HSE06 predicts that monoclinic GeSbTe3 in Pc has a calculated band gap of 1.71 eV.
r²SCAN+rVV10 gives tetragonal Cd2AuGaTe4 in I-42m a bulk modulus of 49 GPa.
r2SCAN predicts that the (201) surface of PrIr2Si2 in P4/nmm has a work function of 3.89 eV.
r²SCAN+rVV10 gives hexagonal MoTe in P6_3/m a shear modulus of 11 GPa and a Young's modulus of 30 GPa.
r2SCAN gives the (0001) surface of HfGeBr6 in R3 a surface energy of 0.02 J/m².
a switching path (energies and Berry phases in r²SCAN) gives orthorhombic RbSbSiO5 in Pna2_1 an ideal switching field of 8.4 MV/cm.
HSE06 gives monoclinic HfO(SeO3) in C2/c a calculated least direct gap of 5.58 eV.
r2SCAN predicts that monoclinic lead(II) tellurite (PbTeO3) in P2_1/c has a bulk modulus of 21 GPa.
r2SCAN gives the monoclinic HgCd2ZnSb4 (001) surface in P2_1 an ionization energy of 4.55 eV.
r²SCAN+U gives K5Ni6O12 in P1 a formation energy of -1.17 eV per atom.
Boltzmann equation in PET-MAD, on a structure that the potential relaxed and DFT didn't gives trigonal Li4ZrW4N8 in P-31m (temperature: 300) a mean lattice thermal conductivity at 300 K by the Boltzmann equation in a learned potential of 26.09 W/(m K), a lattice thermal conductivity in its best direction at 300 K by the Boltzmann equation in a learned potential of 35.90 W/(m K), a lattice thermal conductivity in its worst direction at 300 K by the Boltzmann equation in a learned potential of 6.48 W/(m K), a ratio of the best direction's lattice thermal conductivity to the worst's at 300 K by the Boltzmann equation in a learned potential of 5.54, a mean lattice thermal conductivity with one isotope of each element at 300 K by the Boltzmann equation in a learned potential of 28.15 W/(m K) and a mean width of the phonons, as a share of their frequency, at 300 K by the Boltzmann equation in a learned potential of 0.66 %.
r2SCAN predicts that orthorhombic YCdSnSbO7 in Imma has a bulk modulus of 180 GPa.
r2SCAN gives trigonal Zr2N2Te in P-3m1 a formation energy of -1.65 eV per atom.
r2SCAN gives orthorhombic Ni3Be2Si4 in Imm2 a magnetic moment of 0.00 μB per atom.
r2SCAN gives the monoclinic Cs6TlGaSb4 (101) surface in Cm a surface energy of 0.11 J/m².
HSE06 predicts that orthorhombic SnICl in Pmn2_1 (carriers: electrons) has a least vertical distance from the electrons' band to the next, near its edge, in HSE06, up to 5 eV of 0.00 eV and a limited density-of-states mass of the electrons in HSE06 of 1.23 mₑ.
r²SCAN, from the optical spectrum gives tetragonal CuZnS2 in I-42d a plasma energy of the free electrons of 3.60 eV.
r2SCAN gives the antiperovskite La3InO (110) surface in Pm-3m a surface energy of 1.11 J/m².
PBEsol predicts that MoTc2Si in P4/mmm has a shear modulus of 92 GPa and a Young's modulus of 249 GPa.
r2SCAN predicts that the monoclinic Hg3Ga2S2Cl4 (11-1) surface in C2/m has a surface energy of 0.06 J/m².
r²SCAN+U gives Ba3Fe3TaSi2O14 in P321 a bulk modulus of 93 GPa.
HSEsol predicts that monoclinic Na2Zn4W4SiO16F6 in C2/m has a calculated least direct gap of 4.80 eV, a calculated band gap with spin-orbit coupling of 4.67 eV, a density of 6.47 g/cm³ and an energy above competing phases of 38 meV/atom.
r2SCAN predicts that triclinic gallium orthovanadate (GaVO4) in P-1 has a density of 4.08 g/cm³, an energy above competing phases of -20 meV/atom and a cohesive energy of 5.48 eV/atom.
Boltzmann equation in PET-MAD, on a structure that the potential relaxed and DFT didn't gives hexagonal magnesium telluride (MgTe) in P6_3mc (temperature: 300) a share of the lattice thermal conductivity that is tunnelling between modes at 300 K by the Boltzmann equation in a learned potential of 0.28 %, a share of the heat-carrying phonons' scattering that is by four-phonon collisions at 300 K by the Boltzmann equation in a learned potential of 20.4 %, a free path beyond which half of the heat is carried at 300 K by the Boltzmann equation in a learned potential of 142.0 nm, a lattice thermal conductivity along a at 300 K by the Boltzmann equation in a learned potential of 12.81 W/(m K), a lattice thermal conductivity along b at 300 K by the Boltzmann equation in a learned potential of 12.81 W/(m K) and a lattice thermal conductivity along c at 300 K by the Boltzmann equation in a learned potential of 16.38 W/(m K).